Simulation summary

Task: estimate the MACE-MPA-0 (machine-learned potential) result for the rocksalt RbCl(001) surface (thickness t = 13.4 Å).
Answer: surface energy σ 0.12 J/m²

Q: What does DFT (PBE) give for the ε-FeSi(001) surface (thickness t = 8.8 Å) (remark: doubtful: it includes the strain energy of another functional's geometry)?
A: The surface energy σ is 2.35 J/m².